| Crystal | Space group | Method | Formation enthalpy [eV/atom] |
|---|---|---|---|
| AlSI | P2/c | r²SCAN | -1.03 |
| triclinic Cr2O5 (chromium oxide) | #1 | r2SCAN+U | -1.61 |